- AuSi7C8 [#1], middle dopant pair: PET-OMat-S (machine-learned potential) interaction energy of the pair (negative for attraction) -0.364 eV
- Sc9Ni3PtAu5 [#8], close dopant pair: MS1 (remark: doubtful: it includes the strain energy of another functional's geometry) interaction energy of the pair (negative for attraction) 0.104 eV
- Ag25Ge2 [R-3m], far pair: GFN1-xTB (tight binding) (remark: doubtful: the run may have ended in a false, metastable or unconverged electronic or spin state) interaction energy of the pair (negative for attraction) -4.808 eV
- Hg13Bi2Se9Te6 [#8], middle dopant pair: rMS-RPBEl (remark: doubtful: it includes the strain energy of another functional's geometry) interaction energy of the pair (negative for attraction) 0.214 eV
- Fe2Co19Pd9 [#150], widely separated impurity pair: CHGNet 0.3.0 (machine-learned potential) interaction energy of the pair (negative for attraction) 0.008 eV
- K5SrNa2Ag4As4 [#1], middle dopant pair: HSE06 (remark: doubtful: it includes the strain energy of another functional's geometry) interaction energy of the pair (negative for attraction) -0.038 eV
- Ga5SnP2As2Sb2 [#8], widely separated impurity pair: MACE-MPA-0 (machine-learned potential) interaction energy of the pair (negative for attraction) 0.134 eV
- Hf8Zr2C7N [#1], close dopant pair: r2SCAN+SOC (remark: doubtful: it includes the strain energy of another functional's geometry) interaction energy of the pair (negative for attraction) 0.053 eV
- Na3Sr3La3O2F16 [#1], widely separated impurity pair: HISS (remark: doubtful: it includes the strain energy of another functional's geometry) interaction energy of the pair (negative for attraction) -0.022 eV
- Ti4MoRh11 [#123], middle dopant pair: HSE12s (remark: doubtful: it includes the strain energy of another functional's geometry) interaction energy of the pair (negative for attraction) 0.115 eV
- Ta3Re3S11Cl [#1], middle dopant pair: HSE06+D3(BJ) (remark: doubtful: it includes the strain energy of another functional's geometry) interaction energy of the pair (negative for attraction) 0.637 eV
- Mg4Ag4Zn7Ga [#12], close dopant pair: r2SCAN+SOC (remark: doubtful: it includes the strain energy of another functional's geometry) interaction energy of the pair (negative for attraction) 0.029 eV